First-principles data

Calculations on CaIr₂As₂ [I4/mmm] with DFT (r2SCAN) (remark: without LO-TO splitting) yield a highest phonon wavenumber at q = 0 (without LO–TO splitting) of 269 cm^-1.

With DFT-PBEsol, we obtain for In3B2AsSb4 [R3m] (remark: without LO-TO splitting) a highest phonon wavenumber at q = 0 (without LO–TO splitting) of 562 cm^-1.

With DFT-PBEsol, we obtain for CaAg₂Sn [Fm3̄m] (remark: without LO-TO splitting) a highest phonon wavenumber at q = 0 (without LO–TO splitting) of 200 cm^-1.

With DFT (r2SCAN), we obtain for GeSn₄SeTe₄ [I4mm] (remark: doubtful: the cells may differ in a second way, such as a distortion that only some of them made, so their differences needn't come from the stated change; without LO-TO splitting) a highest phonon wavenumber at q = 0 (without LO–TO splitting) of 159 cm^-1.

Calculations on Cd₂ZnTe₃ [P3m1] ((0001) biaxial strain, ε = +0.5%) with DFT-PBEsol (remark: without LO-TO splitting) yield a highest phonon wavenumber at q = 0 (without LO–TO splitting) of 179 cm^-1.

Calculations on Zn7S3Te4 [Imm2] with Stillinger-Weber (force field) (remark: without LO-TO splitting) yield a highest phonon wavenumber at q = 0 (without LO–TO splitting) of 457 cm^-1.

With DFT (r2SCAN), we obtain for BaMg₄Ge₂Si [P4/mmm] (remark: without LO-TO splitting) a highest phonon wavenumber at q = 0 (without LO–TO splitting) of 313 cm^-1.

With DFT-PBEsol, we obtain for Nb₂Tl [I4/mmm] (remark: without LO-TO splitting) a highest phonon wavenumber at q = 0 (without LO–TO splitting) of 186 cm^-1.

Calculations on Cd₂SnS₂Se [P3m1] with DFT-PBEsol (remark: without LO-TO splitting) yield a highest phonon wavenumber at q = 0 (without LO–TO splitting) of 239 cm^-1.

With DFT-PBEsol, we obtain for ordered HgS₀.₅Se₀.₅ [P4̄m2] (cell parameters taken from Cd₂SSe) (remark: without LO-TO splitting) a highest phonon wavenumber at q = 0 (without LO–TO splitting) of 263 cm^-1.

Calculations on Mg₆Ga₂N [Fm3̄m] with hybrid DFT (HSE06) (remark: without LO-TO splitting) yield a highest phonon wavenumber at q = 0 (without LO–TO splitting) of 487 cm^-1.

Calculations on Nb₃Ru₄Cu [I4/mmm] with SevenNet-0 (machine-learned potential) (remark: without LO-TO splitting) yield a highest phonon wavenumber at q = 0 (without LO–TO splitting) of 196 cm^-1.

With PET-OMAD-S (machine-learned potential), we obtain for AlBNAs [R3m] (remark: without LO-TO splitting) a highest phonon wavenumber at q = 0 (without LO–TO splitting) of 851 cm^-1.

Calculations on IrPtAl₂ [Fm3̄m] with DFT (LDA) (remark: without LO-TO splitting) yield a highest phonon wavenumber at q = 0 (without LO–TO splitting) of 327 cm^-1.

With DFT-PBEsol, we obtain for NiAu₄Ag [P4/mmm] (shear strain of +3% between the [100] and [001] directions) (remark: without LO-TO splitting) a highest phonon wavenumber at q = 0 (without LO–TO splitting) of 222 cm^-1.

With hybrid DFT (HSE06), we obtain for RePt₈ [I4/mmm] (remark: without LO-TO splitting) a highest phonon wavenumber at q = 0 (without LO–TO splitting) of 182 cm^-1.